Computed values

| Compound | Symmetry | System | Functional | Remark | Result |
|---|---|---|---|---|---|
| beta-Ga2O3 | C2/m | Si on O's site, threefold (two tetrahedral Ga neighbors) O site, neutral, Si relaxed off the site, averaged over directions | HSE06 (partly with r2SCAN force constants) + T-matrix and Boltzmann transport | the same calculation in r2SCAN missed its lab check | κL at 300 K with 1 × 10¹⁷ defects/cm³ 16.2 W/mK; κph (T = 300 K, n_def = 1 × 10¹⁸ cm⁻³) 16.2 W/mK; lattice thermal conductivity (LTC) with 1 × 10^19 defects/cm^3 at T = 300 K 15.7 W/mK; kph (300 K, defect conc. 1e20 cm⁻³) 13.0 W/mK; κ_lat(300 K) at a defect concentration of 1×10²¹ cm⁻³ 7.34 W/mK |
| elementary step (CH3)2NNH2* → N(CH3)2* + NH2* over Ru(0001) in the presence of 9.8 preadsorbed NH species per nm² | - | periodic surface cell of 1.02 square nanometres | optB88-vdW//rev-vdW-DF2 | the same calculation in rev-vdW-DF2 missed its lab check on clean surfaces' barriers; the layer rearranges into a higher form than its reference, and a lower one may exist; it binds differently on the clean surface | change in transition-state energy from the clean surface, with both energies relative to the gas 1.45 eV |